InPAs (11.1% As) in #216, random solid solution by r2SCAN+rVV10 -> ΔHf -0.35 eV atom⁻¹